compound; symmetry; method; remark; highest optical phonon frequency at Γ [cm⁻¹]
tetragonal IrNiSn4; P4/mmm, no. 123; DFT-PBEsol; without LO-TO splitting; 186
tetragonal Fe2PtPdNi2; P4/mmm, no. 123; EAM (force field); "doubtful: it relaxed to a cell whose proportions differ from the given one's by over 8%; without LO-TO splitting"; 280
monoclinic NbMo5; C2/m, no. 12; DFT-PBEsol; without LO-TO splitting; 272
orthorhombic Co5Cu2; Immm, no. 71; DFT-PBEsol; without LO-TO splitting; 279